r²SCAN run on LaDy5Al6O18(100) (Pmc21) finished: E_surf = 1.80 J/m²
r²SCAN run on YRh5(10-12) (P6/mmm) finished: E_surf = 2.05 J/m²
r²SCAN+rVV10 run on HgCd2Te3(010) (Cc) finished: E_surf = 0.31 J/m²
r²SCAN run on Co2BeAl(110) (Fm-3m), non-spin-polarized finished: E_surf = 2.75 J/m²
r²SCAN run on Ag3CdAl2(0001) (P-6m2) finished: E_surf = 0.83 J/m²
r²SCAN+rVV10 run on BaSnS3(012) (Pnma) finished: E_surf = 0.59 J/m²
r²SCAN run on Mg6Pd5HfBr36 (P321), (10-12) surface finished: E_surf = 0.21 J/m²
r²SCAN+rVV10 run on Bi3Mn2SbSeS7 (Cm), (51-5) surface finished: E_surf = 0.52 J/m²